| formula | system | functional | remark | result |
|---|---|---|---|---|
| AlH2Cl on the (111) surface of iridium | - | rev-vdW-DF2 | a bond is so stretched that an adsorbate may be little more than its pieces | vibrational zero-point energy change accompanying adsorption 0.07 eV; net atoms-in-molecules (AIM) charge of the adsorbate 1.05 e; work-function difference between the surface with and without the adsorbate, one adsorbate per 1.03 nm² 0.05 eV; largest harmonic frequency of the adsorbed species 2010 cm⁻¹ |
| SiF3CH3 adsorbed on Ru/Si-terminated CsCl-type RuSi(110) | - | rev-vdW-DF2 | - | vibrational zero-point energy change accompanying adsorption 0.01 eV; net atoms-in-molecules (AIM) charge of the adsorbate -0.06 e; work-function difference between the surface with and without the adsorbate, one adsorbate per 0.97 nm² -0.05 eV; largest harmonic frequency of the adsorbed species 3037 cm⁻¹ |
| Al(N(CH3)2)2(CH3) adsorbed on Al-terminated γ-TiAl(110) | - | rev-vdW-DF2 | - | vibrational zero-point energy change accompanying adsorption 0.06 eV; net atoms-in-molecules (AIM) charge of the adsorbate -0.89 e; work-function difference between the surface with and without the adsorbate, one adsorbate per 1.37 nm² -0.56 eV; largest harmonic frequency of the adsorbed species 3007 cm⁻¹ |
| cyclo[CH2CH2CH2CHCH] adsorbed on Al/Sc-terminated Al3Sc(111) | - | rev-vdW-DF2 | - | vibrational zero-point energy change accompanying adsorption 0 eV; net atoms-in-molecules (AIM) charge of the adsorbate -1.42 e; work-function difference between the surface with and without the adsorbate, one adsorbate per 1.16 nm² -0.48 eV; largest harmonic frequency of the adsorbed species 2993 cm⁻¹ |
| cyclo[CH2CH2CH2CHCH] adsorbed on Mo(110) | - | rev-vdW-DF2 | - | vibrational zero-point energy change accompanying adsorption -0.06 eV; net atoms-in-molecules (AIM) charge of the adsorbate -0.79 e; work-function difference between the surface with and without the adsorbate, one adsorbate per 1.12 nm² -0.63 eV; largest harmonic frequency of the adsorbed species 2998 cm⁻¹ |
| Cl adatom on Al/Ir-terminated IrAl(110) | - | rev-vdW-DF2 | - | vibrational zero-point energy change accompanying adsorption 0.02 eV; net atoms-in-molecules (AIM) charge of the adsorbate -0.66 e; work-function difference between the surface with and without the adsorbate, one adsorbate per 1.02 nm² -0.01 eV; largest harmonic frequency of the adsorbed species 225 cm⁻¹ |
| CH3CN on Ni/Si-terminated NiSi(111) | - | rev-vdW-DF2 | - | vibrational zero-point energy change accompanying adsorption 0.05 eV; net atoms-in-molecules (AIM) charge of the adsorbate -2.14 e; work-function difference between the surface with and without the adsorbate, one adsorbate per 1.16 nm² -0.18 eV; largest harmonic frequency of the adsorbed species 3002 cm⁻¹ |
| HN(CH3)2 on the (111) surface of nickel | - | rev-vdW-DF2 | - | vibrational zero-point energy change accompanying adsorption 0.06 eV; net atoms-in-molecules (AIM) charge of the adsorbate 0.11 e; work-function difference between the surface with and without the adsorbate, one adsorbate per 0.85 nm² -1.25 eV; largest harmonic frequency of the adsorbed species 3298 cm⁻¹ |
| CH3C(CH2)CH3 adsorbed on N-terminated ε-TaN(10-11) | - | rev-vdW-DF2 | - | vibrational zero-point energy change accompanying adsorption 0 eV; net atoms-in-molecules (AIM) charge of the adsorbate -0.82 e; work-function difference between the surface with and without the adsorbate, one adsorbate per 1.12 nm² -0.47 eV; largest harmonic frequency of the adsorbed species 3017 cm⁻¹ |
| adsorbed SiF4 on Si-terminated tetragonal MoSi2(112) | - | rev-vdW-DF2 | - | vibrational zero-point energy change accompanying adsorption 0.02 eV; net atoms-in-molecules (AIM) charge of the adsorbate -0.05 e; work-function difference between the surface with and without the adsorbate, one adsorbate per 1.24 nm² -0.01 eV; largest harmonic frequency of the adsorbed species 982 cm⁻¹ |
| N2* on Si-terminated Mo5Si3(110) | - | rev-vdW-DF2 | - | vibrational zero-point energy change accompanying adsorption 0.06 eV; net atoms-in-molecules (AIM) charge of the adsorbate -0.29 e; work-function difference between the surface with and without the adsorbate, one adsorbate per 1.01 nm² 0.04 eV; largest harmonic frequency of the adsorbed species 2114 cm⁻¹ |
| CH3NCH2* on Al-terminated Al3Ta(110) | - | rev-vdW-DF2 | - | vibrational zero-point energy change accompanying adsorption 0.05 eV; net atoms-in-molecules (AIM) charge of the adsorbate -1.43 e; work-function difference between the surface with and without the adsorbate, one adsorbate per 1.4 nm² -0.22 eV; largest harmonic frequency of the adsorbed species 2990 cm⁻¹ |
| adsorbed CH3NH2 on Si-terminated tetragonal WSi2(112) | - | rev-vdW-DF2 | - | vibrational zero-point energy change accompanying adsorption 0.09 eV; net atoms-in-molecules (AIM) charge of the adsorbate 0.01 e; work-function difference between the surface with and without the adsorbate, one adsorbate per 1.24 nm² -1.09 eV; largest harmonic frequency of the adsorbed species 3362 cm⁻¹ |
| AlF on the (111) surface of rhodium | - | rev-vdW-DF2 | - | vibrational zero-point energy change accompanying adsorption 0.05 eV; net atoms-in-molecules (AIM) charge of the adsorbate 1.13 e; work-function difference between the surface with and without the adsorbate, one adsorbate per 1.01 nm² 0.44 eV; largest harmonic frequency of the adsorbed species 834 cm⁻¹ |
| O2 on the (111) surface of copper | - | rev-vdW-DF2 | - | vibrational zero-point energy change accompanying adsorption 0.03 eV; net atoms-in-molecules (AIM) charge of the adsorbate -1.06 e; work-function difference between the surface with and without the adsorbate, one adsorbate per 0.9 nm² 0.40 eV; largest harmonic frequency of the adsorbed species 617 cm⁻¹ |
| CH3CH(CH3)NCH2* on Si-terminated CoSi2(111) | - | rev-vdW-DF2 | - | vibrational zero-point energy change accompanying adsorption 0.05 eV; net atoms-in-molecules (AIM) charge of the adsorbate -1.15 e; work-function difference between the surface with and without the adsorbate, one adsorbate per 1.12 nm² -0.82 eV; largest harmonic frequency of the adsorbed species 3017 cm⁻¹ |
| Al(CH3)2Cp adsorbed on Al-terminated RuAl(100) | - | rev-vdW-DF2 | - | vibrational zero-point energy change accompanying adsorption -0.05 eV; net atoms-in-molecules (AIM) charge of the adsorbate -1.65 e; work-function difference between the surface with and without the adsorbate, one adsorbate per 1.07 nm² 0.16 eV; largest harmonic frequency of the adsorbed species 3082 cm⁻¹ |
| adsorbed cyclic CH(SiH3)CHCHCHCH on the Si-terminated RhSi(011) surface (MnP structure type, lattice parameters b < a < c) | - | rev-vdW-DF2 | a pose with a barely broken bond is lower; some starts fell apart, so it may be short-lived | vibrational zero-point energy change accompanying adsorption -0.03 eV; net atoms-in-molecules (AIM) charge of the adsorbate -1.06 e; work-function difference between the surface with and without the adsorbate, one adsorbate per 1.58 nm² -0.37 eV; largest harmonic frequency of the adsorbed species 3046 cm⁻¹ |
| CH2CHCCH on Al/Rh-terminated RhAl(110) | - | rev-vdW-DF2 | - | vibrational zero-point energy change accompanying adsorption 0.04 eV; net atoms-in-molecules (AIM) charge of the adsorbate -1.08 e; work-function difference between the surface with and without the adsorbate, one adsorbate per 1.01 nm² -0.61 eV; largest harmonic frequency of the adsorbed species 3052 cm⁻¹ |
| HCHO on Al/Co-terminated CoAl(110) | - | rev-vdW-DF2 | - | vibrational zero-point energy change accompanying adsorption 0.04 eV; net atoms-in-molecules (AIM) charge of the adsorbate -1.02 e; work-function difference between the surface with and without the adsorbate, one adsorbate per 0.91 nm² -0.28 eV; largest harmonic frequency of the adsorbed species 2948 cm⁻¹ |
| adsorbed SiF3I on Si-terminated C54-TiSi2(111) | - | rev-vdW-DF2 | - | vibrational zero-point energy change accompanying adsorption 0.02 eV; net atoms-in-molecules (AIM) charge of the adsorbate -0.04 e; work-function difference between the surface with and without the adsorbate, one adsorbate per 1.36 nm² 0.04 eV; largest harmonic frequency of the adsorbed species 944 cm⁻¹ |
| MeCpH adsorbed on Ru(0001) | MeCpH: 1-methylcyclopentadiene | rev-vdW-DF2 | - | vibrational zero-point energy change accompanying adsorption -0.02 eV; net atoms-in-molecules (AIM) charge of the adsorbate -0.32 e; work-function difference between the surface with and without the adsorbate, one adsorbate per 1.02 nm² -1.05 eV; largest harmonic frequency of the adsorbed species 3077 cm⁻¹ |
| SiHF3 on the (110) surface of tungsten | - | rev-vdW-DF2 | some starts fell apart, so it may be short-lived | vibrational zero-point energy change accompanying adsorption 0.01 eV; net atoms-in-molecules (AIM) charge of the adsorbate -0.08 e; work-function difference between the surface with and without the adsorbate, one adsorbate per 1.14 nm² -0.05 eV; largest harmonic frequency of the adsorbed species 2288 cm⁻¹ |
| cyclo[CH(SiI3)CHCHCHCH] ring adsorbed on Si-terminated PtSi(011) (b < a < c setting) | - | rev-vdW-DF2 | - | vibrational zero-point energy change accompanying adsorption 0.04 eV; net atoms-in-molecules (AIM) charge of the adsorbate -1.08 e; work-function difference between the surface with and without the adsorbate, one adsorbate per 1.58 nm² -0.22 eV; largest harmonic frequency of the adsorbed species 3113 cm⁻¹ |